DFT results

compound  symmetry  system  functional  remark  defect formation energy at mid-gap [eV]
AgCu2PS4  Pmn2_1, no. 31  Ag self-interstitial (Ag_i), growth conditions most conducive to defect formation  r2SCAN with HSE06 band edges  -  1.78
R-niobium pentoxide  -  H interstitial defect (H_i), growth conditions most conducive to defect formation  r2SCAN with HSE06 band edges  further charges may be stable  -0.64